| compound | system | functional | remark | result |
|---|---|---|---|---|
| SiH3(NMe2) adsorbed on β-Si3N4(0001) with 6.0 F and 6.0 NH per nm² | undissociated, 0.67 molecules/nm² | r2SCAN+rVV10 | - | surface preparation energy (distortion to the adsorption geometry) 0.01 eV; deformation energy of the adsorbate 0.04 eV; adsorbate-surface interaction energy E_int at the adsorbed geometry -0.56 eV; nonlocal vdW term of the adsorption energy -0.31 eV |
| NH3 adsorbed on chlorinated α-Al2O3(0001), with 5.1 terminal Cl and 5.1 bridging OH per nm² | undissociated, 0.73 molecules/nm² | r2SCAN+rVV10 | at best metastable, as a reacted form is lower in r2SCAN+rVV10 | surface preparation energy (distortion to the adsorption geometry) 1.12 eV; deformation energy of the adsorbate 0.00 eV; adsorbate-surface interaction energy E_int at the adsorbed geometry -2.15 eV; nonlocal vdW term of the adsorption energy -0.20 eV; change in vibrational zero-point energy (ZPE) due to adsorption 0.14 eV; top harmonic vibrational wavenumber of the adsorbate 3509 cm⁻¹ |
| SiMe3F adsorbed on bare CoSi2(111), ending in a Si-Co-Si trilayer | coverage 0.91 per nm², intact | r2SCAN+rVV10 | - | surface preparation energy (distortion to the adsorption geometry) 0.00 eV; deformation energy of the adsorbate 0.00 eV; adsorbate-surface interaction energy E_int at the adsorbed geometry -0.37 eV; nonlocal vdW term of the adsorption energy -0.27 eV |
| MgCp2 adsorbed on hydroxylated bixbyite Y2O3(111), with 3.1 bridging OH per nm² | undissociated, 0.52 molecules/nm² | r2SCAN+rVV10 | partly dissociated, with a bond stretched by over 18% | surface preparation energy (distortion to the adsorption geometry) 0.68 eV; deformation energy of the adsorbate 1.93 eV; adsorbate-surface interaction energy E_int at the adsorbed geometry -4.45 eV; nonlocal vdW term of the adsorption energy -0.61 eV |